{"formula": "Mn2Rb3I2Br5", "sg": "I4/mmm", "xc": "r2SCAN+SOC", "orbital magnetic moment of manganese with spins along c [μ_B]": 0.012, "orbital magnetic moment of iodine with spins along c [μ_B]": 0.002, "Mn orbital moment for magnetization along [1 −1 0] [μ_B]": 0.018, "I orbital moment for magnetization along [1 −1 0] [μ_B]": 0.002}
{"formula": "C40-structured VSi2(11−21) with a NiAl(110) overlayer", "xc": "r2SCAN+rVV10", "contact angle θ [°]": 55}
{"formula": "Ir2Rh7", "sg": "P-31m", "case": "193Ir Mössbauer spectroscopy", "xc": "DFT-r2SCAN", "quadrupole splitting ΔE_Q of Ir [mm/s]": 0.23, "Ir-site V_zz [×10²¹ V/m²]": 1.51, "Ir-site field-gradient asymmetry parameter": 0.00}
{"formula": "SnAuYS3", "sg": "Pnma", "case": "197Au Mössbauer spectroscopy", "xc": "DFT-r2SCAN", "quadrupole splitting ΔE_Q of Au [mm/s]": -4.66, "Au-site V_zz [×10²¹ V/m²]": -43.9, "Au-site field-gradient asymmetry parameter": 0.08}
{"formula": "AgOs4Zr5", "sg": "P4/mmm", "case": "neutral V_Ag defect, under silver-rich conditions", "xc": "DFT-r2SCAN", "remark": "ends as Os on Ag's site beside a vacancy of Os", "defect formation energy [eV]": 0.56}
{"formula": "Bi4Te5Se", "sg": "C2/m", "case": "holes", "xc": "HSE06+SOC", "maximum PF/τ at 300 K [×10¹⁰ W/(m K² s)]": 4.4, "maximum PF/τ at 600 K [×10¹⁰ W/(m K² s)]": 5.1}
{"formula": "Ba3Sc4O9", "sg": "R-3m", "case": "La on Ba's site, site 6c at 0 0 0.42", "xc": "r2SCAN with HSE06 band edges", "(0/-) defect level below the bottom of the conduction band [eV]": 0.19}
{"formula": "beta-lithium orthotantalate", "case": "Li_Ta defect", "xc": "r2SCAN with HSE06 band edges", "number of unpaired spins in charge state 0": 2}
{"formula": "strontium mononitride", "sg": "C2/m", "xc": "DFT-r2SCAN", "vibrational Helmholtz energy A_vib at 298 K [meV/atom]": 5}
{"formula": "Sr6CoC2N7", "sg": "P21212", "case": "for T = 300 K", "xc": "DFT-r2SCAN", "heat-capacity-weighted phonon–phonon linewidth in per cent of frequency": 3.0}
{"formula": "Cd3Te2Se", "sg": "Cc", "xc": "r2SCAN+rVV10", "√⟨u²⟩ per Cartesian component for Cd at 0 K [Å]": 0.049, "√⟨u²⟩ per Cartesian component for Te at 0 K [Å]": 0.043, "√⟨u²⟩ per Cartesian component for Se at 0 K [Å]": 0.046}
{"formula": "PZT 50/50", "sg": "P4mm", "case": "Nb_Zr defect, growth conditions most conducive to defect formation", "xc": "r2SCAN with HSE06 band edges", "remark": "further charges may be stable", "midgap formation energy [eV]": -0.43}